Computed values

Crystal & Space group & Theory & Result \\
\hline
ScPSe & Pnma & r2SCAN & cell volume per atom 18.4 Å3/atom \\
Sr2CaSiO & P4/mmm & r2SCAN & absolute value of the nuclear quadrupole coupling constant of calcium 4.76 MHz; highest ν$_{NQR}$(Ca) 1.02 MHz; V$_{zz}$(Si) -1.78 ×10²¹ V/m²; Si quadrupolar asymmetry parameter η$_{Q}$ 0.00; V$_{zz}$(O) 1.52 ×10²¹ V/m²; O quadrupolar asymmetry parameter η$_{Q}$ 0.00 \\
Sc$_{5}$CuTe$_{8}$ & F-43m & r2SCAN+rVV10 & hydrostatic pressure coefficient of the energy gap -30.1 meV/GPa; calculated derivative of the band gap with respect to ln V 1.62 eV; calculated V(∂E$_{g}$^dir/∂V) 1.62 eV; bulk modulus (K) 53.9 GPa \\
Cs$_{2}$GeCl$_{4}$ & I4/mmm & r2SCAN+rVV10 & absolute value of the nuclear quadrupole coupling constant of germanium 0.129 MHz; highest ν$_{NQR}$(Ge) 0.021 MHz \\